1. zincblende SiC, Gd_Si center, charge -1: HSE06 (partly with r²SCAN force constants) + T-matrix (remark: not checked against measurements; the defect's scattering is probably a little low; a charged defect's resonance can depend on the cell's size; from a small supercell, whose images affect the defect strongly) first (lowest) phonon-scattering resonance frequency, from phase shifts, whether sharp or broad 3.2 THz
2. BN in F-43m, interstitial Ti, neutral: PBEsol (partly with r²SCAN force constants) + T-matrix (remark: not checked against measurements; from a small supercell, whose images affect the defect strongly) first (lowest) phonon-scattering resonance frequency, from phase shifts, whether sharp or broad 8.3 THz
3. cubic In2O3, Zn_i center, charge +2: PBEsol (partly with r²SCAN force constants) + T-matrix (remark: not checked against measurements; the defect's scattering is probably a little low; a charged defect's resonance can depend on the cell's size) first (lowest) phonon-scattering resonance frequency, from phase shifts, whether sharp or broad 2.0 THz
4. β-Si3N4 in P63/m, La on Si's site, charge -1, La relaxed off the site, like an interstitial beside a vacancy: HSE06 (partly with r²SCAN force constants) + T-matrix (remark: not checked against measurements; the defect's scattering is probably a little low; a charged defect's resonance can depend on the cell's size; this method makes the pure crystal's conductivity far too high) first (lowest) phonon-scattering resonance frequency, from phase shifts, whether sharp or broad 2.4 THz
5. wurtzite GaN, H_i center, charge +1: PBEsol (partly with r²SCAN force constants) + T-matrix (remark: not checked against measurements; the defect's scattering is probably a little low; a charged defect's resonance can depend on the cell's size; rough, as an atom is too loosely held to be harmonic) first (lowest) phonon-scattering resonance frequency, from phase shifts, whether sharp or broad 2.4 THz
6. alpha-Al2O3 in R-3c, interstitial Cu, charge +1: PBEsol (partly with r²SCAN force constants) + T-matrix (remark: not checked against measurements; the defect's scattering is probably a little low; a charged defect's resonance can depend on the cell's size; rough, as an atom is too loosely held to be harmonic) first (lowest) phonon-scattering resonance frequency, from phase shifts, whether sharp or broad 0.76 THz
7. B1 MgO, Bi_Mg center, charge +3: HSE06 (partly with r²SCAN force constants) + T-matrix (remark: not checked against measurements; the defect's scattering is probably a little low; a charged defect's resonance can depend on the cell's size) first (lowest) phonon-scattering resonance frequency, from phase shifts, whether sharp or broad 3.8 THz
8. wurtzite ZnO in P63mc, interstitial Al, charge +3: r²SCAN + T-matrix (remark: not checked against measurements; the defect's scattering is probably a little low; a charged defect's resonance can depend on the cell's size; rough, as an atom is too loosely held to be harmonic; its structure depends on the supercell's size) first (lowest) phonon-scattering resonance frequency, from phase shifts, whether sharp or broad 1.4 THz
9. C in Fd-3m, Cr on C's site, charge -1, 1 unpaired electron: HSE06 (partly with r²SCAN force constants) + T-matrix (remark: not checked against measurements; leaves out scattering by the defect's spin or reorientation; rough, as its electronic state depends on the k-points) first (lowest) phonon-scattering resonance frequency, from phase shifts, whether sharp or broad 7.4 THz
10. cubic InP in F-43m, Ge_In center, charge +1: HSE06 (partly with r²SCAN force constants) + T-matrix (remark: not checked against measurements; the defect's scattering is probably a little low; a charged defect's resonance can depend on the cell's size) first (lowest) phonon-scattering resonance frequency, from phase shifts, whether sharp or broad 3.0 THz
11. cubic GaAs, O_As center, neutral, 1 unpaired electron, O relaxed off the site: r²SCAN + T-matrix (remark: not checked against measurements; leaves out scattering by the defect's spin or reorientation) first (lowest) phonon-scattering resonance frequency, from phase shifts, whether sharp or broad 3.5 THz
12. wurtzite AlN in P6_3mc, Pt_Al center, charge -3, Pt relaxed off the site: r²SCAN + T-matrix (remark: not checked against measurements; the defect's scattering is probably a little low; a charged defect's resonance can depend on the cell's size) first (lowest) phonon-scattering resonance frequency, from phase shifts, whether sharp or broad 1.9 THz
13. zinc-blende GeSi in F-43m, Cr on Ge's site, ordered model, charge -1, 3 unpaired electrons: PBEsol (partly with r²SCAN force constants) + T-matrix (remark: not checked against measurements; leaves out scattering by the defect's spin or reorientation; rough, as its electronic state depends on the k-points; the real, disordered material conducts heat much less well) first (lowest) phonon-scattering resonance frequency, from phase shifts, whether sharp or broad 0.97 THz
14. zincblende AlP in F-43m, Ta_Al center, charge +2: HSE06 (partly with r²SCAN force constants) + T-matrix (remark: not checked against measurements; the defect's scattering is probably a little low; a charged defect's resonance can depend on the cell's size; from a small supercell, whose images affect the defect strongly) first (lowest) phonon-scattering resonance frequency, from phase shifts, whether sharp or broad 2.3 THz
15. zincblende InAs, B_In center, neutral: r²SCAN + T-matrix (remark: not checked against measurements; the host's gap nearly or wholly closes in this functional) first (lowest) phonon-scattering resonance frequency, from phase shifts, whether sharp or broad 2.7 THz
16. B3 AlSb, Zr_Al center, charge +1: PBEsol (partly with r²SCAN force constants) + T-matrix (remark: not checked against measurements; the defect's scattering is probably a little low; a charged defect's resonance can depend on the cell's size) first (lowest) phonon-scattering resonance frequency, from phase shifts, whether sharp or broad 1.3 THz
17. rhombohedral ZnInGaO4 in R3m, Si_Ga center, ordered model, charge +1: r²SCAN + T-matrix (remark: not checked against measurements; the defect's scattering is probably a little low; a charged defect's resonance can depend on the cell's size; the real, disordered material conducts heat much less well) first (lowest) phonon-scattering resonance frequency, from phase shifts, whether sharp or broad 5.4 THz
18. monoclinic HfO2, Mn_Hf center, charge -2, 5 unpaired electrons: PBEsol (partly with r²SCAN force constants) + T-matrix (remark: not checked against measurements; the defect's scattering is probably a little low; a charged defect's resonance can depend on the cell's size; leaves out scattering by the defect's spin or reorientation; the host's anharmonic force constants fit less well than usual) first (lowest) phonon-scattering resonance frequency, from phase shifts, whether sharp or broad 7.3 THz
19. alpha-Ge, Na_i center, charge +1: r²SCAN + T-matrix (remark: not checked against measurements) first (lowest) phonon-scattering resonance frequency, from phase shifts, whether sharp or broad 3.8 THz
20. alpha-Ga2O3, Cl_O center, charge +1: r²SCAN + T-matrix (remark: not checked against measurements; the defect's scattering is probably a little low; a charged defect's resonance can depend on the cell's size) first (lowest) phonon-scattering resonance frequency, from phase shifts, whether sharp or broad 3.4 THz